Calculated properties

Task: estimate the DFT-r2SCAN result for Ni8N (space group Pmma).
Answer: shear modulus 75 GPa and elastic modulus 202 GPa

Task: estimate the DFT-r2SCAN result for W3P (space group P4/nmm).
Answer: formation enthalpy -0.10 eV per atom

Task: estimate the DFT-HSE06 result for Al3Si2As3 (space group Pmn21).
Answer: calculated E_gap 1.71 eV

Q: What does r2SCAN+rVV10 give for the (20-21) surface of BiSe2 (space group P-3m1)?
A: The surface energy γ is 0.20 J/m^2.

Task: estimate the DFT-r2SCAN result for Ca5Pt3 (space group P63/mcm).
Answer: formation enthalpy -0.85 eV per atom

Q: What does DFT-PBEsol give for Ba2Sc2O5 (space group P4/mmm)?
A: The calculated smallest direct gap is 1.58 eV.

Q: What does DFT-HSE06 give for a neutral Te vacancy defect in ZnBe4Te5 (space group I-4) (tellurium chemical potential at its upper limit)?
A: The E_f is 3.97 eV.

Task: estimate the DFT-r2SCAN result for YGe (space group Pnma).
Answer: average energy of a set of vacancies 1.93 eV

Task: estimate the DFT-r2SCAN result for Ba7InV16O40(SeO3)8 (space group Pmn21) (remark: the magnetic order is undecided).
Answer: maximum local moment m_max 0.59 μ_B, μ_0M_s 0.01 T and unsigned degree of spin polarisation at EF 79 %

Q: What does r2SCAN+rVV10 give for IrN3F3 (space group P212121)?
A: The average volume per atom is 14.3 Å³/atom.

Task: estimate the DFT-r2SCAN result for ZnTaN2 (space group R3m) (remark: the magnetic order is undecided).
Answer: maximum local moment m_max 0.23 μ_B, μ_0M_s 0.18 T, unsigned degree of spin polarisation at EF 69 % and energy advantage of parallel spin alignment over the best alternative arrangement 4.6 meV per magnetic atom

Task: estimate the DFT-r2SCAN result for the (331) surface of Y2RuRh (space group Fm-3m).
Answer: work function φ 3.46 eV